Pd8SbP2 [C2/m], (1 0 0) surface plane, 7.1 Å film | r²SCAN | density of states within about 0.2 eV of the Fermi energy 0.494 states/eV per atom
Pt4NiAg [P4/mmm] | r²SCAN | density of states within about 0.2 eV of the Fermi energy 0.730 states/eV per atom | spin polarization ratio near the Fermi energy -19.41 % | largest single-site spin moment (m_max) 1.071 μ_B
Au2GaSb [I-42d], (1 1 0) surface plane, 8.0 Å film | HISS | density of states within about 0.2 eV of the Fermi energy 0.369 states/eV per atom
SrCa2Zn3 [P4/mmm], (1 1 0) surface plane, 10.4 Å film | HSE06 | density of states within about 0.2 eV of the Fermi energy 0.737 states/eV per atom